DFT results

r2SCAN meta-GGA gives Ir1 Mn1 Te1 [No. 216] a density of states within about 0.2 eV of the Fermi level of 0.438 states/eV per atom, a mean Fermi velocity of 5.133 10⁵ m/s, a spin polarisation near the Fermi level of 79.56 %, a shear modulus (Hill average) of 31.69 GPa, a Young's modulus (Hill average) of 87.85 GPa and an elastic constant C11 of 166.9 GPa.

HSE06 hybrid DFT predicts that Ti3Si4 [I4/mmm] (on the lattice of W3Si4) has a density of states within about 0.2 eV of the Fermi level of 0.509 states/eV per atom.

r²SCAN+rVV10 predicts that 1T-molybdenum(IV) telluride has a density of states within about 0.2 eV of the Fermi level of 0.374 states/eV per atom and a mean Fermi velocity of 3.398 10⁵ m/s.

DFT-LDA predicts that As2 Pd1 Pt2 [No. 166] has a density of states within about 0.2 eV of the Fermi level of 0.414 states/eV per atom.

DFT-LDA predicts that Nb1 Si6 Ta2 [No. 21] has a density of states within about 0.2 eV of the Fermi level of 0.347 states/eV per atom.

OFR2 predicts that Ag2 Au1 Cu1 [No. 123] has a density of states within about 0.2 eV of the Fermi level of 0.269 states/eV per atom and a mean Fermi velocity of 9.977 10⁵ m/s.

DFT (PBEsol) predicts that Ag1 Au1 Cu1 Sb1 Se4 [No. 16] has a density of states within about 0.2 eV of the Fermi level of 0.686 states/eV per atom.

HSE12s gives Cu3Zn [P-6m2] a density of states within about 0.2 eV of the Fermi level of 0.224 states/eV per atom and a mean Fermi velocity of 12.08 10⁵ m/s.

r2SCAN meta-GGA predicts that C1 Si1 W2 [No. 26] (with the lattice vectors of Ti<sub>2</sub>CSi) has a density of states within about 0.2 eV of the Fermi level of 0.460 states/eV per atom.

rev-vdW-DF2 gives Nb1 Si1 Y1 [No. 129] a density of states within about 0.2 eV of the Fermi level of 1.042 states/eV per atom.

M06-SX predicts that BaCaAuGa [R3m] has a density of states within about 0.2 eV of the Fermi level of 0.482 states/eV per atom.

r²SCAN+rVV10 gives In2 Sn2 Te5 [No. 164] a density of states within about 0.2 eV of the Fermi level of 0.189 states/eV per atom.

HSE06 hybrid DFT gives Co2GaGe [Fm-3m] a density of states within about 0.2 eV of the Fermi level of 0.259 states/eV per atom, a spin polarisation near the Fermi level of -14.40 %, a shear modulus (Hill average) of 45.45 GPa, a Young's modulus (Hill average) of 124.7 GPa, an elastic constant C11 of 251.7 GPa and an elastic constant C12 of 116.3 GPa.

r2SCAN meta-GGA gives Hf3 In1 N1 [No. 47] a density of states within about 0.2 eV of the Fermi level of 0.569 states/eV per atom, a Drude plasma energy (mean over directions) of 3.565 eV and a resistivity times mean free path, ρλ (mean over directions) of 16.27 10⁻¹⁶ Ω m².

LDA+SOC predicts that Cu1 Rh1 Sc1 Zr1 [No. 216] ((001) plane strained biaxially by +1.5%) has a density of states within about 0.2 eV of the Fermi level of 0.786 states/eV per atom and a mean Fermi velocity of 3.702 10⁵ m/s.

DFT-LDA gives Pd1 S4 Se2 Ta2 [No. 12] a density of states within about 0.2 eV of the Fermi level of 0.160 states/eV per atom.

PBEsol+SOC predicts that Mo1 Rh1 Zr2 [No. 225] has a density of states within about 0.2 eV of the Fermi level of 0.831 states/eV per atom and a mean Fermi velocity of 3.753 10⁵ m/s.

DFT (PBEsol) gives Al1 Cu4 Ga1 Sc1 Ti1 [No. 123] a density of states within about 0.2 eV of the Fermi level of 0.286 states/eV per atom, a shear modulus (Hill average) of 60.36 GPa, a Young's modulus (Hill average) of 157.4 GPa, an elastic constant C11 of 241.2 GPa, an elastic constant C12 of 47.61 GPa and an elastic constant C13 of 111.7 GPa.

HSE06 hybrid DFT predicts that CaTi2Cu3 [P4/mmm] has a density of states within about 0.2 eV of the Fermi level of 0.449 states/eV per atom, a spin polarisation near the Fermi level of -22.44 % and a largest spin moment on one atom of 0.915 μB.

r2SCAN meta-GGA predicts that Cd1 Hg4 La1 [No. 123] (with the lattice vectors of Mg<sub>4</sub>LaCd) has a density of states within about 0.2 eV of the Fermi level of 0.459 states/eV per atom.

r²SCAN+D3(BJ) gives Bi2Te3-type In2Te3 [R-3m] (+1.5% uniaxial strain along [11-20]) a density of states within about 0.2 eV of the Fermi level of 0.228 states/eV per atom, an energy relative to the unstrained cell of 1.280 meV/atom and a uniaxial stress, positive in tension of 0.869 GPa.

HSE12s predicts that Ru1 Ta1 W2 [No. 6] has a density of states within about 0.2 eV of the Fermi level of 0.643 states/eV per atom and a mean Fermi velocity of 4.710 10⁵ m/s.

WC predicts that Pt2 Si2 Zn1 [No. 12] has a density of states within about 0.2 eV of the Fermi level of 0.289 states/eV per atom, a Drude plasma energy (mean over directions) of 4.417 eV and a resistivity times mean free path, ρλ (mean over directions) of 17.16 10⁻¹⁶ Ω m².

rev-vdW-DF2 gives N3 Ti2 Y1 [No. 164] (with the lattice vectors of YZr<sub>2</sub>N<sub>3</sub>) a density of states within about 0.2 eV of the Fermi level of 0.421 states/eV per atom.